First-principles data

the gas-phase ligand exchange AlHF2 + SiH4 → AlH2F + SiH3F by PW6B95-D3(BJ)//ωB97X-D3(BJ) (remark: not checked against measurements) → reaction enthalpy at 298 K 61.4 kJ/mol
reaction of SiHF2CH3 with HF to form SiHF3 and CH4 in the gas phase by ωB97M-V//ωB97X-D3(BJ) → reaction enthalpy at 298 K -143.8 kJ/mol, Gibbs energy of reaction at 100 °C and 1 bar -138.1 kJ/mol, Gibbs energy of reaction at 200 °C and 1 bar -136.3 kJ/mol, Gibbs energy of reaction at 300 °C and 1 bar -134.2 kJ/mol, Gibbs energy of reaction at 400 °C and 1 bar -131.9 kJ/mol
reaction of BI2CH3 with HI to form BI3 and CH4 in the gas phase by r²SCAN-D4//ωB97X-D3(BJ) → reaction enthalpy at 298 K -41.1 kJ/mol
the gas-phase reaction CoCp(CO)2 + Si(OCH3)(OSiH3)3 → Co(CH3O)(CO)2 + Si(OSiH3)3(cyclo[CHCHCHCHCH]), second reactant: a molecular model of a methoxy group; surface modeled: silica by PBE0-D3(BJ)//ωB97X-D3(BJ) (remark: not checked against measurements) → reaction enthalpy at 298 K 216.3 kJ/mol
the gas-phase protolysis RuH2Cl2 + H2 → RuH3Cl + HCl by PBE0-D3(BJ)//ωB97X-D3(BJ) (remark: the same calculation in ωB97M-V missed its lab check on transition metals' reaction enthalpies; a species has a lower, rearranged form; a species is a high-lying singlet, not what would really form) → reaction enthalpy at 298 K 112.8 kJ/mol
gas-phase ligand-exchange reaction TaH2(CH3O)3 + SiH4 → TaH3(CH3O)2 + SiH3OCH3 by ωB97M-V//ωB97X-D3(BJ) (remark: not checked against measurements) → reaction enthalpy at 298 K 55.2 kJ/mol, Gibbs energy of reaction at 100 °C and 1 bar 43.0 kJ/mol, Gibbs energy of reaction at 200 °C and 1 bar 39.8 kJ/mol, Gibbs energy of reaction at 300 °C and 1 bar 36.6 kJ/mol, Gibbs energy of reaction at 400 °C and 1 bar 33.4 kJ/mol
gas-phase protolysis Mo((CH3)3CN)2(N(CH3)2)2 + HCOOH → Mo((CH3)3CN)2(N(CH3)2)(HCOO) + HN(CH3)2 by PW6B95-D3(BJ)//ωB97X-D3(BJ) (remark: the same calculation in ωB97M-V missed its lab check on transition metals' reaction enthalpies) → reaction enthalpy at 298 K -45.7 kJ/mol
reaction Ti(CH3)Cl3(g) + SiH3N(CH3)2(g) → Ti(N(CH3)2)(CH3)Cl2(g) + SiH3Cl(g) (ligand exchange) by PW6B95-D3(BJ)//ωB97X-D3(BJ) (remark: not checked against measurements) → reaction enthalpy at 298 K 7.2 kJ/mol
vapor-phase oxidative addition (OA) step RhCl(CO) + HF → RhHClF(CO) by CCSD(T)//ωB97X-D3(BJ) (remark: the same calculation in ωB97M-V missed its lab check on transition metals' reaction enthalpies) → reaction enthalpy at 298 K -18.3 kJ/mol
gas-phase reaction Mo(MeCp)(CO)2(NO) + SiH(OSiH3)3 → MoH(CO)2(NO) + Si(OSiH3)3(cyclo[C(CH3)CHCHCHCH]), second reactant: a molecular model of a hydride; surface modeled: silica by PW6B95-D3(BJ)//ωB97X-D3(BJ) (remark: not checked against measurements) → reaction enthalpy at 298 K 303.7 kJ/mol
reaction of YCl3 with HI to form YCl2I and HCl in the gas phase by CCSD(T)//ωB97X-D3(BJ) (remark: the same calculation in ωB97M-V missed its lab check on transition metals' reaction enthalpies) → reaction enthalpy at 298 K 5.7 kJ/mol
gas-phase ligand-exchange reaction MoO2F2 + TiCl4 → MoO2ClF + TiCl3F by ωB97M-V//ωB97X-D3(BJ) (remark: not checked against measurements) → reaction enthalpy at 298 K -25.1 kJ/mol, Gibbs energy of reaction at 100 °C and 1 bar -32.0 kJ/mol, Gibbs energy of reaction at 200 °C and 1 bar -33.9 kJ/mol, Gibbs energy of reaction at 300 °C and 1 bar -35.9 kJ/mol, Gibbs energy of reaction at 400 °C and 1 bar -38.0 kJ/mol